Simulation summary

Formula, Case, Functional, Remark, Result
rearranged form of α-cristobalite SiO2(101) with NH2, "recoil ejection of O from the surface, kick along the outward normal to the O atom, which has 2 O-Si bonds to the surface and lies 2.29 Å below the highest atom, 1.63 nm² cell at 0 K", PBEsol on r2SCAN geometries, not checked against measurements, neutral O removal energy at frozen geometry 9.66 eV
"Si(100)-(2×1), with one NH2 and one H on each dimer, and every NH2 on the same side of the row", "recoil ejection of H from the surface, outermost H atom with 1 H-N bond to the surface, recoil along the outward surface normal, 1.18 nm² cell, 0 K", RPBE on r2SCAN geometries, the same calculation in r2SCAN missed its lab check on differences between elements' cohesive energies, neutral H removal energy at frozen geometry 4.46 eV
"initially bare TiN(100), then modified (N replaced by 3 Cl: 1.4 per nm²)", "recoil ejection of Cl from the surface, outermost Cl atom with 1 Cl-Ti bond to the surface, recoil along the outward surface normal, 0.71 nm² cell, 0 K", PBEsol on r2SCAN geometries, not checked against measurements, neutral Cl removal energy at frozen geometry 4.29 eV
bare β-Si3N4(10-10), "recoil ejection of N from the surface, kick along the outward normal to the N atom, which has 2 N-Si bonds to the surface and is outermost, 1.32 nm² cell at 0 K", r2SCAN, not checked against measurements, neutral N removal energy at frozen geometry 7.93 eV
rearranged form of bare monoclinic HfO2(001), "recoil ejection of O from the surface, kick 25° from the outward normal at a random open azimuth to the O atom, which has 2 O-Hf bonds to the surface and is outermost, 1.06 nm² cell at 0 K", PBEsol on r2SCAN geometries, not checked against measurements, neutral O removal energy at frozen geometry 10.01 eV
MoS₂ monolayer, "recoil ejection of S from the surface, kick 50° from the outward normal at a random open azimuth to the S atom, which has 3 S-Mo bonds to the surface and is outermost, 1.40 nm² cell at 0 K", PBEsol on r2SCAN geometries, not checked against measurements, neutral S removal energy at frozen geometry 6.65 eV
Cl-terminated Ge(100)-(2×1) (one Cl per dimer atom), "recoil ejection of GeCl from the surface, 1.28 nm² cell, 0 K, initial velocity along the outward normal given to the whole GeCl unit, which is anchored by 3 Ge-Ge bonds and whose Ge sits 2.03 Å below the top atom", RPBE on r2SCAN geometries, the same calculation in r2SCAN missed its lab check on differences between elements' cohesive energies, "E_removal (neutral GeCl to infinite separation, unrelaxed) 3.73 eV"
"amorphous Si2N2O with 1.7 NH2, 3.4 OH and 3.4 NH per nm²", "recoil ejection of OH from the surface, center-of-mass impulse on OH along the outward normal, with its O atom 1.02 Å below the highest atom and 1 O-Si bond to the substrate, cell area 1.18 nm², T = 0 K", r2SCAN, not checked against measurements; a learned potential made the glass, "E_removal (neutral OH to infinite separation, unrelaxed) 6.00 eV"
bare amorphous InGaZnO4, "recoil ejection of O from the surface, kick along the outward normal to the O atom, which has 1 O-In and 1 O-Ga bonds to the surface and is outermost, 1.16 nm² cell at 0 K", PBEsol on r2SCAN geometries, not checked against measurements; a learned potential made the glass, neutral O removal energy at frozen geometry 5.91 eV
"Si0.5Ge0.5(100)-(2×1), with one H on each dimer atom", "recoil ejection of GeH from the surface, kick 25° from the outward normal at a random open azimuth to the group GeH as a whole, which has 2 Ge-Ge and 1 Ge-Si bonds to the surface and whose Ge lies 1.45 Å below the highest atom, 1.22 nm² cell at 0 K", HSE06 on r2SCAN geometries, not checked against measurements, "E_removal (neutral GeH to infinite separation, unrelaxed) 6.12 eV"
"initially bare W(110), then modified (added F: 7.1 per nm²)", "recoil ejection of F from the surface, kick along the outward normal to the F atom, which has 2 F-W bonds to the surface and is outermost, 0.85 nm² cell at 0 K", RPBE on r2SCAN geometries, the same calculation in r2SCAN missed its lab check on differences between elements' cohesive energies, neutral F removal energy at frozen geometry 4.88 eV
monolayer of WS2, "recoil ejection of S from the surface, kick along the outward normal to the S atom, which has 3 S-W bonds to the surface and is outermost, 1.39 nm² cell at 0 K", RPBE on r2SCAN geometries, not checked against measurements, neutral S removal energy at frozen geometry 5.58 eV
initially clean Cu(110) with 2.8 Cl atoms added per nm², "recoil ejection of Cl from the surface, primary knock-on atom Cl in the topmost position, 2 Cl–Cu bonds to the slab, directed along the normal toward vacuum, 0.72 nm² cell, 0 K", PBEsol on r2SCAN geometries, the same calculation in r2SCAN missed its lab check on differences between elements' cohesive energies, neutral Cl removal energy at frozen geometry 3.91 eV
initially clean Ru(0001) with 4.0 H atoms added per nm², "recoil ejection of H from the surface, primary knock-on atom H in the topmost position, 3 H–Ru bonds to the slab, directed along the normal toward vacuum, 0.76 nm² cell, 0 K", PBEsol on r2SCAN geometries, the same calculation in r2SCAN missed its lab check on differences between elements' cohesive energies, neutral H removal energy at frozen geometry 3.16 eV
clean MgO(100), "recoil ejection of Mg from the surface, momentum imparted along the outward normal to Mg lying 0.04 Å below the uppermost atom and held to the surface by 5 Mg-O bonds, 1.41 nm² surface cell at 0 K", PBEsol on r2SCAN geometries, not checked against measurements, neutral Mg removal energy at frozen geometry 10.57 eV
clean AlN(101̄0), "recoil ejection of N from the surface, kick 25° from the outward normal at a random open azimuth to the N atom, which has 3 N-Al bonds to the surface and is outermost, 0.93 nm² cell at 0 K", PBEsol on r2SCAN geometries, not checked against measurements, neutral N removal energy at frozen geometry 9.28 eV